First-principles data

| crystal | symmetry | theory | result | lab value |
|---|---|---|---|---|
| L12 Al$_3$Nb | - | DFT-HSE06 | theoretical band gap 0.0 eV | Al3Nb (tI8 (Al3Ti type), I4/mmm): band gap 0 eV (a metal, no gap) |
| Zr$_4$ScN | #2 | DFT-HSE06 | density of states within about 0.4 eV of the Fermi level 0.648 states/eV per atom | - |